YFI2 [No. 194] by HSE06+D3 (remark: without LO-TO splitting) → highest-frequency Γ mode without LO–TO splitting 301 1/cm